Calculated properties

| compound | symmetry | theory | remark | energy of mixing ΔE_mix (reference states: Y₅NiTe₄ and Y₅FeTe₄, both in space group I4/m) [meV per atom] |
|---|---|---|---|---|
| Y₁₀FeNiTe₈ | P4/m | vdW-DF3-opt2 | doubtful: the cell and its end members may not have kept one structure | 3.044 |